[DFT (r2SCAN)] Y₆GaSe₃S₂ (space group C2/m): worst-axis resistivity scaling figure of merit ρ_0 × λ = 25.5 ×10⁻¹⁶ Ω m²
[DFT (r2SCAN)] Na₃PtH₄ (space group Cmcm): reflectance (λ = 450 nm) = 36 %, reflectance (λ = 550 nm) = 37 %, reflectance (λ = 633 nm) = 38 %, reflectance (λ = 650 nm) = 39 %
[DFT (r2SCAN)] La₅AuZn₄ (space group P4/mmm): La 5d electron count per atom (filled states) = 2.6, La 5d-band center vs. E_F (occupied states) = -1.68 eV, La 4f electron count per atom (filled states) = 0.2, La 4f-band center vs. E_F (occupied states) = -1.15 eV, Au 5d electron count per atom (filled states) = 9.5, Au 5d-band center vs. E_F (occupied states) = -4.90 eV
[r²SCAN+rVV10] C₁₂H₁₂F₅NO₄Ti (space group P1̄): average partial charge on nitrogen by Bader partitioning = -1.12 e, average partial charge on hydrogen by Bader partitioning = 0.04 e, average partial charge on titanium by Bader partitioning = 2.28 e, average partial charge on carbon by Bader partitioning = 0.53 e, average partial charge on oxygen by Bader partitioning = -1.17 e, average partial charge on fluorine by Bader partitioning = -0.67 e